InGaS₂ [P2₁/m, monoclinic], +0.8% biaxial strain in the (010) plane | HSE (remark: without LO-TO splitting) | top zone-centre optical mode: 428 1/cm
SrAuPtSi₂ [I4̄m2, tetragonal], on the lattice of SrAuCuSi2 | HSE | calculated electronic band gap: 0.00 eV
LiNbOsSi [F-43m] | N12 | lowest zone-center optical phonon frequency (negative if imaginary): 217.7 1/cm
ScMg₃AlO₆ [R3m, rhombohedral] | GGA-PBEsol | elastic modulus C13: 95.57 GPa | elastic modulus C33: 250.5 GPa | elastic modulus C44: 55.05 GPa | Poisson's ratio (Hill): 0.319 | polycrystalline P-wave velocity: 8.454 km s⁻¹ | transverse sound velocity v_t of the polycrystalline aggregate: 4.355 km s⁻¹
Mo2IrRh [P4/mmm] | HSE | formation energy per atom: -0.29 eV per atom
SrYSi₄ [I4̄m2, tetragonal], on the lattice of SrYAl4 | GGA-PBEsol | lowest zone-center optical phonon frequency (negative if imaginary): 79.71 1/cm
SnSi₅C₆ [P3m1, trigonal] | PET-OMAD-S (machine-learned potential) | cell volume per atom: 11.2 Å^3/atom
Hg4SSe3 [Cm] | PET-OMat-S+D3(BJ) (machine-learned potential) | cell volume per atom: 28.6 Å^3/atom
V [Im-3m], -0.75% uniaxial strain along [111] | AM05 | product of resistivity and electron mean free path along the c direction: 3.400 10⁻¹⁶ Ω m² | ΔE vs. the undeformed cell: 0.204 meV atom⁻¹ | uniaxial stress (tension positive): -0.630 GPa
Ta3Sb2 [R-3m] | GGA-PBEsol | lowest zone-center optical phonon frequency (negative if imaginary): 46.85 1/cm
CdAl2O4 [P-42m] | GGA-PBEsol | formation energy per atom: -2.40 eV per atom; vs experiment: CdAl2O4 (cubic): formation enthalpy = -1916.9 kJ/mol (298 K)
MoPbO₂ [C2/m, monoclinic] | HSE12s | largest single-site spin moment (m_max): 1.921 Bohr magnetons
TlNbO₄ [Pnc2, orthorhombic] | r2SCAN+D3(BJ)-ATM (remark: without LO-TO splitting) | top zone-centre optical mode: 826 1/cm
NbPt [Pmma], +1.6% uniaxial strain along [001] | HSE | calculated electronic band gap: 0.00 eV; vs experiment: unstrained NbPt (phase not stated): band gap = 0 eV (a metal, no gap)
Pb₄CdSe₅ [R3̄m, rhombohedral] | GFN1-xTB (tight binding) (remark: without LO-TO splitting) | top zone-centre optical mode: 190 1/cm
YAlIn₂F₈ [P1̄, triclinic] | GGA-PBEsol (remark: doubtful: the cell and its end members may not have kept one structure) | mixing enthalpy with respect to C2/c AlInF₄ and C2/c YInF₄: -4.136 meV atom⁻¹
Sr₃Ca₃Pt₃AgAu₂ [C2, monoclinic] | SevenNet-0 (machine-learned potential) | VRH shear modulus G: 17.77 GPa | polycrystalline Young's modulus (Hill): 47.64 GPa | largest normal-mode wavenumber at the simulation cell's Brillouin-zone center: 161.0 1/cm | mixing enthalpy with respect to Amm2 SrCaPtAu and Amm2 SrCaPtAg: -1.216 meV atom⁻¹ | Poisson's ratio (Hill): 0.340 | polycrystalline P-wave velocity: 3.099 km s⁻¹
Cd2GeO4 [I-42m] | GGA-PBEsol | lowest zone-center optical phonon frequency (negative if imaginary): 83.30 1/cm | orientationally averaged electronic relative permittivity ε_r,∞: 3.921 | direction-averaged n(0): 1.980 | refractive index difference n_e − n_o: -0.027
GaAlTe₂ [Pnma, orthorhombic] | GGA-PBEsol | directional harmonic mean hole mass ⟨1/m_h*⟩⁻¹: 0.945 m0 | VRH shear modulus G: 19.82 GPa | polycrystalline Young's modulus (Hill): 49.34 GPa | Poisson's ratio (Hill): 0.244 | polycrystalline P-wave velocity: 3.366 km s⁻¹
antifluorite Mg₂C, -1.5% biaxial strain in the (001) plane | DD-r2SCANH | calculated direct gap E_g,dir: 2.820 eV
Hg₂Cd₃S₅ [R3m, rhombohedral], on the lattice of Hg2Zn3S5 | GGA-PBEsol | calculated electronic band gap: 0.45 eV
MgSnF₆ [Fm3̄m, cubic] | HSE | cell volume per atom: 15.4 Å^3/atom
Na₄Zn [I4/mmm, tetragonal] | r²SCAN | elastic modulus C44: 7.07 GPa | Poisson's ratio (Hill): 0.345 | polycrystalline P-wave velocity: 2.980 km s⁻¹ | transverse sound velocity v_t of the polycrystalline aggregate: 1.451 km s⁻¹ | Debye temperature Θ_D from the average sound velocity: 154.4 K
ZrRuRh2B [P4/mmm] | OFR2 | formation energy per atom: -0.64 eV per atom